Computed values

the reaction RuO(acac)* → Ru(acac)* + O* on Ru(10-11), acac: acetylacetonate
functional: harmonic transition-state theory on r2SCAN+rVV10//rev-vdW-DF2
remark: the same calculation in rev-vdW-DF2 missed its lab check on barriers; close to its periodic image, so may depend on the cell's size
log10 of the backward rate constant in s⁻¹ (300 °C, per site at unit coverages): 7.7

gas-phase DEA reaction GaHBr + e⁻ → GaBr + H⁻
functional: PBE0-D3(BJ)//ωB97X-D3(BJ)
remark: not checked against measurements
thermochemical threshold energy at 0 K: 0.41 eV

monoclinic HfO2 (P21/c), Cu on Hf's site, net spin 2 μB at charge -1 and 1 μB at charge -2, in a metastable form at charge -1
functional: r2SCAN meta-GGA
remark: one vibration describes it poorly; the host also self-traps holes; from an extrapolated curve; such barriers missed their lab check, and real ones can be far lower
classical capture barrier from the configuration-coordinate curves (hole capture at charge -2): 0.00 eV
Marcus capture barrier (hole capture at charge -2): 0.00 eV

BN (F-43m), C on N's site next to a vacancy of B, in its lowest form at each charge
functional: HSE06 hybrid DFT
remark: not checked against measurements
change in formation energy at a hydrostatic volume change of -1.5% (charge -2, Fermi level at the valence band top): 118 meV
change in formation energy at a hydrostatic volume change of +1.5% (charge -2, Fermi level at the valence band top): -130 meV
change in formation energy at -2% biaxial strain in the (001) plane in the most favourable orientation (charge -2, Fermi level at the valence band top): -40 meV
change in formation energy at +2% biaxial strain in the (001) plane in the most favourable orientation (charge -2, Fermi level at the valence band top): -693 meV
change in formation energy at -1% strain under uniaxial stress along [110] in the most favourable orientation (charge -2, Fermi level at the valence band top): -126 meV
change in formation energy at +1% strain under uniaxial stress along [110] in the most favourable orientation (charge -2, Fermi level at the valence band top): -231 meV

amorphous In-Zn oxide (In:Zn = 1:3), In atom (with a share of the trapped electrons; neighbours O at 2.08, 2.12, 2.22 and 2.33 Å; nearest metal In at 2.79 Å; 2.96 Å from the defect) at interstitial H (charge -1; as a hydroxyl; nearest metals Zn at 2.4 Å, Zn at 2.5 Å, Zn at 2.6 Å, Zn at 2.6 Å and Zn at 2.7 Å)
functional: LAK ΔSCF on r2SCAN geometries
remark: not checked against measurements; a learned potential made the glass; it may ionize in a larger cell; metals trap two of the electrons, and in HSE06 such forms are almost never as stable as charge +1; without the cell's charged background, about 0.2 eV higher per unit of positive charge
core-level In 3d binding-energy shift (relative to its element's mean in the defect-free film): -0.28 eV

wurtzite GaN with silicon substituted on 12.5% of cation sites and a compensating cation-vacancy concentration of 4.17% of cation sites, stress-free, one quasi-random Ga40Si6N48 cell
functional: HSE06 hybrid DFT
remark: not checked against measurements
longitudinal sound speed along c at open circuit: 8.26 km/s

gas-phase dissociative ionization e⁻ + nPrCOOH → CH3CH2CH2CO + OH⁺ + 2 e⁻, parent molecule: butyric acid
functional: PBE0-D3(BJ)//ωB97X-D3(BJ)
thermochemical threshold energy at 0 K: 17.55 eV

Pb2ZrTiO6 (R3m), Nb_Zr center, with the pure elements as reservoirs
functional: r2SCAN with HSE06 band edges
remark: not checked against measurements
formation energy with Fermi level in mid gap: 1.30 eV
most stable charge with Fermi level in mid gap: 1 e

isolated system of one neutral helium atom and one neutral osmium atom, lowest electronic state found, spin-unrestricted
functional: scalar-relativistic r2SCAN
expectation value of S² (0.8 Å apart): 1.00
expectation value of S² (0.9 Å apart): 1.00
expectation value of S² (1 Å apart): 1.00
expectation value of S² (1.1 Å apart): 1.00
expectation value of S² (1.2 Å apart): 1.00
expectation value of S² (1.3 Å apart): 2.10

a-SiO2 with a surface OH coverage of 4.1 per nm², reaction Mo(CO)6 → Mo(CO)5* + CO at a full inhibitor layer of benzotriazole (bound by benzotriazole + OH* → C6H4N3* + H2O; 2.1 per nm²), 1.45 nm² cell, gas at 10 Pa
functional: transition-state theory on optB88-vdW//r2SCAN+rVV10
remark: not checked against measurements; one patch of a glass that a learned potential made; the slab has a lower form; with estimated vibrations
Arrhenius activation energy of the reaction from the adsorbed state (250 °C): 1.42 eV
log10 of the rate constant of the reaction from the adsorbed state in s⁻¹ (250 °C): -1.5
log10 of the reverse rate constant in s⁻¹ (250 °C): 7.6
Arrhenius activation energy of desorption of the gaseous product (250 °C): 0.20 eV
log10 of the rate constant of desorption of the gaseous product in s⁻¹ (250 °C): 11.6
log10 of the reaction probability per collision (250 °C): -10.0

aqueous reaction H3PO4 + H10O7Si5 (SMILES O[Si]1(O)O[SiH2]O[SiH2]O[SiH2]O[SiH2]O1) → Si(OH)2(OP(O)(OH)2)(OSiH2OSiH2OSiH2OSiH2OH), undissociated molecules at 1 mol/L in pure water, no explicit solvent
functional: PBE0-D3(BJ)/SMD//B3LYP-D4
remark: checked against only a few measurements
Gibbs energy of reaction at 25 °C: 12.2 kJ/mol

W(110) with a terrace Cl coverage of 3.5 nm⁻², etch step *WOCl + *Cl → WOCl2(g) (the W is an adatom, and takes Cl from the terrace), 1.13 nm² cell
functional: rev-vdW-DF2//r2SCAN+rVV10
remark: not checked against measurements
activation barrier: 1.08 eV
reverse barrier (from an intermediate): 0.02 eV

substitutional Zr on the Mo site next to S vacancy in freestanding 2H-MoS2 monolayer
functional: r2SCAN+rVV10
most stable charge with Fermi level in mid gap: -1 e

gas-phase dissociative electron attachment e⁻ + SnMe(OMe)3 → Sn(OMe)3 + CH3⁻
functional: ωB97M-V//ωB97X-D3(BJ)
remark: not checked against measurements
thermochemical threshold energy at 0 K: 2.84 eV

isolated system of one neutral iodine atom and one neutral iridium atom, lowest electronic state found, head-on collision, by centre-of-mass energy
functional: scalar-relativistic PBE0
remark: not checked against measurements; lacks spin-orbit coupling, which matters here
distance of closest approach (at 1 eV): 1.948 Å
distance of closest approach (at 3 eV): 1.875 Å
distance of closest approach (at 10 eV): 1.722 Å
distance of closest approach (at 30 eV): 1.524 Å
distance of closest approach (at 100 eV): 1.268 Å

the reaction TiH(N(CH3)2)2Cl* + H* → Ti(N(CH3)2)2Cl* + H2* on Al-terminated γ-TiAl(110)
functional: rev-vdW-DF2
remark: this method puts whole depositions too far uphill
reaction energy (each species adsorbed separately): 1.00 eV